Simulation summary

With HSE06, we obtain for Ca2P (I4/mmm) a computed band gap of 0.29 eV.
Calculations on YCu4Sn (F-43m) with r2SCAN yield a computed band gap of 0.00 eV.
With HSE06, we obtain for GdTiO3Cl (C2/m) a computed band gap of 4.94 eV.
Calculations on Sr2PdP3 (P21/c) with HSE06 yield a computed band gap of 0.00 eV.
With HSE06, we obtain for CuPd2O5 (C2/c) a computed band gap of 1.61 eV.
With HSE06, we obtain for ordered Cs1.5Na0.5AgP (Pm) a computed band gap of 1.50 eV.
Calculations on Ag6MnF12 (R-3) with HSE06 yield a computed band gap of 0.00 eV.
Calculations on perovskite sodium zinc fluoride with HSE06 yield a computed band gap of 6.39 eV.